First-principles data

transition-state theory on rev-vdW-DF2//r²SCAN+rVV10 run on non-crystalline Si3N4 with 4.3 surface NH2 and 4.3 surface NH per square nanometer, reaction N-H* + Hf(NMe2)4 → N-Hf(NMe2)3* + HNMe2 (Hf(NMe2)4 = tetrakis(dimethylamido)hafnium) at a full inhibitor layer of pinacolborane (bound by HBpin + H* → BC6H12O2* + H2; 1.7 per nm²), less one molecule per cell,, 1.16 nm² surface unit cell, gas-phase pressure of 10 Pa (remark: not checked against measurements; crowded by its periodic images; its edge-sharing tetrahedra may be unusually reactive; one patch of a glass that a learned potential made; the slab has a lower form; with estimated vibrations) finished: common logarithm of the net per-site reaction rate in s⁻¹ at 150 °C, competition from other reactions ignored = 1.2, common logarithm of the net per-site reaction rate in s⁻¹ at 250 °C, competition from other reactions ignored = -0.5, common logarithm of the net per-site reaction rate in s⁻¹ at 350 °C, competition from other reactions ignored = -1.7